Computed values

Crystal	Space group	Case	experiment	Functional	Remark	Result
Bi2ZnCl4	R-3c	-	-	hybrid DFT (HSE06)	-	calculated E_g (direct) 2.05 eV; calculated band gap with SOC 1.56 eV
K7La5H2O10	P-3m1	-	-	DFT (r2SCAN)	-	formation energy from the elements -2.43 eV/atom
KIn3Ta3WO12	R-3m	-	-	DFT (r2SCAN)	-	G 92 GPa; Young's modulus of elasticity 227 GPa
SbP5	P2/m	-	-	r2SCAN+rVV10	-	magnetization M 0.00 μB/atom
Sr7BeMn16F48 (strontium beryllium manganese fluoride)	Cm	-	-	hybrid DFT (HSE06)	-	E_hull (compound itself excluded from the hull) 51 meV/atom
Co-W-Al compound Co2WAl	Fm-3m	(1 1 0) surface	-	DFT (r2SCAN)	-	specific surface energy 2.61 J m-2
Ti-Cu-Ga compound TiCu6Ga6	Immm	-	-	DFT (r2SCAN)	-	bulk modulus B 131 GPa
Lu3AsSe3	I4132	-	-	DFT (r2SCAN)	-	ρ 7.67 g/cm3; E_hull (compound itself excluded from the hull) 6 meV/atom; crystal binding energy relative to isolated atoms 5.32 eV/atom
Rb2HfO2(O2)	C2/c	NSP calculation	-	DFT (r2SCAN)	-	ρ 5.48 g/cm3; crystal binding energy relative to isolated atoms 5.08 eV/atom
TaV2Au2C2 (tantalum vanadium gold carbide)	P63/mmc	-	-	DFT (r2SCAN)	-	magnetization M 0.00 μB/atom
Sn3Te2Se	P-3m1	-	-	r2SCAN+rVV10	-	magnetization M 0.00 μB/atom
Mg8PtCd7Sn16P32	P-4	(2 1 1) surface	-	DFT (r2SCAN)	may be polar	specific surface energy 0.85 J m-2
NaBiSe2 (sodium bismuth selenide)	I41/amd	-	NaBiSe2 (NaCl type, disordered cations, Fm-3m): density 6.4 g/cm³ (powder, pycnometer)	r2SCAN+rVV10	-	ρ 6.25 g/cm3; E_hull (compound itself excluded from the hull) 33 meV/atom; crystal binding energy relative to isolated atoms 3.09 eV/atom
Sr4Al6O13 (strontium aluminum oxide)	I-43m	-	-	an estimate of Ce³⁺'s light (r2SCAN+U ΔSCF and a learned potential's force constants)	-	estimated Ce³⁺ Stokes shift 0.72 eV; estimated bandwidth of each component of the Ce³⁺ emission doublet at 300 K 332 meV
Ti3Ga2B4 (titanium gallium boride)	P-6m2	-	-	DFT-PBEsol	-	volume 11.4 Å3/atom
KCuIr2O6 (potassium copper iridium oxide)	P-31m	-	-	DFT (r2SCAN)	the magnetic order is undecided	max. atomic moment 0.80 μ_B; saturation magnetization 0.31 T; magnitude of the spin polarization at the Fermi level 100 %; min(E_non-FM) − E_FM 0.0 meV per magnetic atom
Tl4Al2SiTe2S5	P-1	-	-	r2SCAN+rVV10	-	ρ 5.53 g/cm3; crystal binding energy relative to isolated atoms 3.75 eV/atom
Cs3RbPtTe	Pmc21	-	-	r2SCAN+rVV10	-	magnetization M 0.00 μB/atom
InSe (indium selenide)	C2/c	NSP calculation	InSe (rhombohedral, R3m): smallest direct gap 1.35 eV	r2SCAN+rVV10	-	calculated E_g (direct) 0.64 eV
Cu7Se4 (copper selenide)	C2/m	-	-	DFT (r2SCAN)	-	ρ 6.44 g/cm3; E_hull (compound itself excluded from the hull) 30 meV/atom; crystal binding energy relative to isolated atoms 3.54 eV/atom; total density of states (TDOS) at E_F 0.52 per eV per atom
Nb4Ni14TlTe2 (niobium nickel thallium telluride)	I4/mmm	-	-	DFT (r2SCAN)	-	ρ 8.93 g/cm3; crystal binding energy relative to isolated atoms 4.88 eV/atom; total density of states (TDOS) at E_F 0.526 per eV per atom
AgBO2	Cc	-	-	the study of doping limits (r2SCAN, against HSE06's band edges)	-	n-type dopability limit below the conduction-band minimum (CBM) 1.30 eV; E_pin(p-type) − E_VBM -0.37 eV
Al3RuO6 (aluminum ruthenium oxide)	R-3	-	-	DFT (r2SCAN)	-	G 145 GPa; Young's modulus of elasticity 366 GPa
V14SiCH3Se28	P3	-	-	r2SCAN+rVV10	the magnetic order is undecided	max. atomic moment 1.86 μ_B; saturation magnetization 0.19 T; magnitude of the spin polarization at the Fermi level 70 %; min(E_non-FM) − E_FM 0.0 meV per magnetic atom
Ni6GeSe2	P-62m	-	-	hybrid DFT (HSE06)	-	max. atomic moment 1.01 μ_B; saturation magnetization 0.18 T
SrCaYAgHg2O6	P21/m	-	-	r2SCAN+rVV10	-	bulk modulus B 48 GPa
LiMgCd3InO6	C2	-	-	DFT (r2SCAN)	-	magnetization M 0.00 μB/atom
CdAl2SiN4	Pmn21	-	-	hybrid DFT (HSE06)	-	calculated E_g (direct) 4.04 eV; calculated band gap with SOC 3.76 eV; ρ 4.69 g/cm3; E_hull (compound itself excluded from the hull) 62 meV/atom
Ca3Al2Ge3O12 garnet	-	-	-	DFT (r2SCAN)	-	volume 11.1 Å3/atom
SrYSc4Ga2Si2S2	Pmmn	-	-	DFT-PBEsol	-	calculated band gap 0.00 eV
Ge2Ta9S6	P-62m	(10-10) surface	-	DFT (r2SCAN)	-	specific surface energy 0.74 J m-2
4Hb-TaS2	-	-	-	optB86b-vdW	-	magnetization M 0.00 μB/atom